RPBE on r2SCAN geometries run on ZrC in Fm-3m, solute Mo atoms, chemical-potential range limited by precipitation of the pure elements or by vacancies forming spontaneously, without other compounds as competing phases (remark: the same calculation in r2SCAN missed its lab check; this route is in doubt) finished: activation energy for Zr-vacancy-mediated diffusion at equilibrium under Zr-rich conditions, referenced to the most stable site = 11.10 eV, equilibrium Ea for Zr-vacancy-assisted diffusion from the ground-state site, C-rich = 10.22 eV
RPBE on r2SCAN geometries run on ZrSi2 in Cmcm, solute Hf atoms, chemical-potential range limited by precipitation of the pure elements or by vacancies forming spontaneously, without other compounds as competing phases (remark: the same calculation in r2SCAN missed its lab check) finished: activation energy for Zr-vacancy-mediated diffusion at equilibrium under Zr-rich conditions, referenced to the most stable site = 8.06 eV, equilibrium Ea for Zr-vacancy-assisted diffusion from the ground-state site, Si-rich = 6.40 eV